Simulation summary

a collision-limit estimate on ωB97M(2)//PBE0-D3(BJ) run on gas-phase reaction Ta(SiH3)Cl4 → TaCl4 + SiH3 (remark: not checked against measurements) finished: upper-limit estimate of log10(k∞ / s⁻¹) at T = 200 °C = -2.9, upper-limit estimate of log10(k∞ / s⁻¹) at T = 300 °C = 0.7
HSE06 on r2SCAN geometries run on reduced-density amorphous InGaZnO4 (ρ = 5.53 g cm⁻³), Ga atom (bonded to 5 O; 2.59 Å from the defect) at two interstitial H from a split H2 (charge 0; as one H on metal and a hydroxyl; the metals nearest to either H are Zn at 1.6 Å, Ga at 2.4 Å, Zn at 2.5 Å, Ga at 2.6 Å and Zn at 2.7 Å) (remark: such values missed their lab check; a learned potential made the glass; the sign means little, as η is near 1) finished: ⁷¹Ga C_Q = 16.3 MHz
HSE06 on r2SCAN geometries run on amorphous ternary oxide containing gallium and zinc in a mole ratio of 1 to 2, Zn atom (bonded to 4 O; 3.95 Å from the defect) at an O vacancy (charge +2; the missing O was bonded to 1 Ga and 2 Zn; nearest metals Zn at 1.7 Å, Ga at 2.6 Å, Zn at 3.1 Å, Zn at 3.2 Å and Ga at 3.3 Å) (remark: such values missed their lab check; a learned potential made the glass) finished: ⁶⁷Zn quadrupolar coupling constant C_Q = 48.5 MHz
LAK on r2SCAN geometries run on amorphous ternary oxide containing indium and gallium in a mole ratio of 1 to 2, O atom (neighbours Ga at 1.80 Å (which has 3 O), Ga at 1.89 Å (4 O); 1.94 Å from the defect) at an O vacancy with one H 3.7 Å away (charge 0; as H on metal; the missing O was bonded to 3 Ga; the metals nearest to the vacant site are Ga at 1.8 Å, Ga at 1.9 Å, In at 2.7 Å, Ga at 2.9 Å and Ga at 3.8 Å) (remark: not checked against measurements; a learned potential made the glass; this form is never the stable one in HSE06) finished: Fermi contact coupling A_iso of ¹⁷O = -97.0 MHz, smallest-magnitude ¹⁷O A-tensor principal component = -86.0 MHz, intermediate-magnitude principal component of the oxygen-17 hyperfine interaction = -88.0 MHz, largest-magnitude ¹⁷O A-tensor principal component = -118 MHz
r2SCAN+rVV10 run on polar orthorhombic HfO2 (space group 29) with cation-site Eu at 18.8% and compensating O vacancies on 4.69% of the O sublattice, cell and ions relaxed to zero stress, single Hf26Eu6O61 SQS cell (remark: the polar phase is strongly distorted; a more distorted form of the stress-free polar phase is lower) finished: tr(ε^S)/3 (static, relative) = 25.1, κ along the long axis a (static, fixed strain) = 21.8, b-axis static k value at fixed strain = 23.6, static dielectric constant along the polar c axis at fixed strain = 30.0
hybrid DFT (HSE06) run on monoclinic ZrO2 (space group #14), H–Cl defect pair (H_i–Cl_O), charge +1, spin 1/2, on the O site with 3 Zr at a mean 2.09 Å, about C1 symmetry, nucleus: Cl with 3 Zr at 2.44 to 2.64 Å and 4 O at 2.65 to 2.81 Å, part of the defect, 2.44 Å from the atom with the most spin (remark: this charge is never the stable one) finished: ³⁵Cl NQCC = 10.5 MHz, η_EFG = 0.62, atomic spin population (Voronoi partitioning) = 0.021 electrons, l = 1 component of the spin population in the atom's PAW sphere = -0.003 electrons, d contribution to the site's PAW-sphere spin magnetisation = 0.006 electrons
DFT (r2SCAN) run on amorphous ternary oxide containing indium and zinc in a mole ratio of 5 to 1, O atom (bonded to 3 In and 1 Zn; 3.93 Å from the defect) at an O vacancy holding one H (charge +1; as H on metal; the missing O was bonded to 4 In; nearest metals In at 2.0 Å, In at 2.4 Å, In at 2.4 Å, In at 2.9 Å and In at 3.4 Å) (remark: such values missed their lab check; a learned potential made the glass) finished: C_Q(¹⁷O) = -1.71 MHz, quadrupolar asymmetry = 0.64
HSE06 on r2SCAN geometries run on amorphous Ga-Zn oxide (Ga:Zn = 2:1), Ga atom (bonded to 3 O; to 4 O without the defect; 1.84 Å from the defect) at an O vacancy (charge 0; the missing O was bonded to 2 Ga and 1 Zn; nearest metals Zn at 1.5 Å, Ga at 1.6 Å, Ga at 1.8 Å, Ga at 3.1 Å and Ga at 3.3 Å) (remark: such values missed their lab check; a learned potential made the glass) finished: ⁷¹Ga C_Q = 22.5 MHz
DFT (r2SCAN) run on amorphous In-Zn oxide (In:Zn = 1:1), O atom (bonded to 3 In and 1 Zn; 3.03 Å from the defect) at an O vacancy holding two H (charge +2; as one H on metal and a hydroxyl; the missing O was bonded to 3 In; nearest metals In at 1.9 Å, In at 2.3 Å, In at 2.7 Å, Zn at 3.3 Å and Zn at 3.4 Å) (remark: such values missed their lab check; a learned potential made the glass; includes a lasting rearrangement of the glass) finished: C_Q(¹⁷O) = 1.52 MHz, quadrupolar asymmetry = 0.67
G0W0@ωB97X-D3(BJ)//ωB97X-D3(BJ) run on gaseous WF2Cl4, name: tetrachlorodifluorotungsten (remark: not checked against measurements) finished: IE of occupied level 13, numbered from the top with degenerate levels merged = 26.1 eV, IE of occupied level 14, numbered from the top with degenerate levels merged = 36.6 eV, IE of occupied level 15, numbered from the top with degenerate levels merged = 37.4 eV
DD-r2SCAN run on rutile SnO2 (space group P42/mnm), vanadium (V, which isn't a vacancy) on Sn's site, net spin 1 μB at charge +2 and 0 μB at charge +1 (remark: such values missed their lab check) finished: ħΩ (charge +2, +2/+1 configuration coordinate) = 27 meV, Franck–Condon relaxation energy in charge state +1 after a vertical transition from charge state +2 = 1.35 eV, HR factor, q = +1, starting at the q = +2 geometry = 44, ħΩ (charge +1, +2/+1 configuration coordinate) = 27 meV, FWHM at 0 K of the luminescence from electron capture by a centre of charge +2 = 0.50 eV
HSE06 ΔSCF run on amorphous Al2O3 on amorphous InGaZnO4, added Cl atom (bonded to 3 Al at 2.26 to 2.44 Å; 5.2 Å into the amorphous Al2O3 from the interface) at an O vacancy with added Cl (charge +1; 5.2 Å into the amorphous Al2O3 from the interface) in a stack (remark: atoms' shifts narrowly missed their lab check; one small model of the interface) finished: core-level Cl 2p3/2 binding energy (on a scale that puts the mean O 1s line of the amorphous Al2O3 at 531 eV, calibrated to one measured line of each element) = 200.50 eV